DFT (PBEsol) predicts that Rb2YCuCl6 [#225] has an average volume per atom of 26.3 A^3/atom. DFT (PBEsol) gives ordered CoGa0.5Al0.5 [#123] an average volume per atom of 11.3 A^3/atom. PBE+D3(BJ) predicts that Zn2Al2S5 [P-3m1] has an average volume per atom of 17.0 A^3/atom. DFT (PBEsol) gives W3MoSi8 [C2/m] (+3% biaxial strain in the (010) plane) an average volume per atom of 14.0 A^3/atom.